Calculated properties

Zr<sub>6</sub>AlAs<sub>2</sub> (P-62m, hexagonal) by PET-OMat-S (machine-learned potential) => average volume per atom 20.4 Å³ per atom
ordered HgAl<sub>1.5</sub>Ga<sub>0.5</sub>Se<sub>2</sub>Te<sub>2</sub> (C2, monoclinic) by GGA-PBEsol => average volume per atom 28.5 Å³ per atom
Ag<sub>3</sub>Te (P6<sub>3</sub>/mmc, hexagonal) by r2SCAN+SOC => average volume per atom 20.8 Å³ per atom
Nb2Ru2CN (Imma) by AM05 => average volume per atom 12.0 Å³ per atom
MgNi<sub>6</sub>As<sub>4</sub> (P-6m2, hexagonal) by GGA-PBEsol => average volume per atom 13.2 Å³ per atom
PbSiGe<sub>16</sub>C<sub>2</sub> (Pm, monoclinic) by GGA-PBEsol => average volume per atom 21.4 Å³ per atom
FeCo<sub>3</sub>N (R-3m, rhombohedral) by r²SCAN => average volume per atom 10.3 Å³ per atom
ScNb<sub>2</sub>B<sub>6</sub> (P6/mmm, hexagonal) by PET-MAD-S 1.6 (machine-learned potential) => average volume per atom 9.4 Å³ per atom